Simulation summary

With r²SCAN, we obtain for a (0001) film of CrCo3 (about 8 Å thick, with Fe for the outermost Co) (remark: doubtful: the cells may be in different spin or electronic states, so their differences needn't come from the stated change) a near-Fermi-level density of states (DOS, window half-width ≈ 0.2 eV) of 0.599 states/eV per atom, a degree of spin polarisation around EF of -66.30 % and a highest spin moment of any atom of 3.141 μB.